Computed values

## W3MoS3Se5 (P3m1), +2% biaxial strain in the (0001) plane
r²SCAN+D3(BJ) results
total energy per atom referenced to zero strain: 12.30 meV atom⁻¹
average in-plane stress (σ_xx + σ_yy)/2 (tensile > 0): 4.894 GPa

## KPtO6I (P312), +1.5% biaxial strain in the (11-20) plane
PBEsol results
total energy per atom referenced to zero strain: 2.047 meV atom⁻¹
average in-plane stress (σ_xx + σ_yy)/2 (tensile > 0): 1.389 GPa

## rock-salt quicklime (Fm-3m), -1.6% biaxial strain in the (111) plane
r²SCAN+D3(BJ)-ATM results
total energy per atom referenced to zero strain: 5.702 meV atom⁻¹
average in-plane stress (σ_xx + σ_yy)/2 (tensile > 0): -4.273 GPa

## ZrMn2B4 (Imm2)
PBEsol results
remark: doubtful: it relaxed to a cell whose proportions differ from the given one's by over 8%
formation energy per atom: -0.46 eV/atom

## MgIn2 (R32)
r2SCAN results
remark: doubtful
density of states within about 0.2 eV of the Fermi energy: 0.374 states/eV per atom

## CaAg3Si2 (Cmmm)
LDA results
density of states within about 0.2 eV of the Fermi energy: 0.298 states/eV per atom

## ordered Ga0.25Al0.75 (Cmmm)
r²SCAN+SOC results
formation energy per atom: 0.05 eV/atom

## Hf3Zn2Sn (P4/mmm)
PBEsol results
bulk modulus B_0: 115 GPa